DFT results

fluorinated monoclinic HfO2(-111), with 18.3 F per nm², surface Hf atom (bonded to 3 O and 4 F, and to F of the adsorbate; 2.2 Å below the adsorbate-free surface's top heavy atom) beside intact adsorbed CHF3, coverage 0.76 per nm² | r2SCAN+rVV10 (remark: the surface is metastable, as it has a lower form) | minimum Hf–O bond length 1.96 angstrom | maximum bond distance r_max(Hf–O) 2.25 angstrom | minimum Hf–F bond length 2.04 angstrom | maximum bond distance r_max(Hf–F) 2.37 angstrom | distance from surface Hf to the bonded F atom of the adsorbate 2.60 angstrom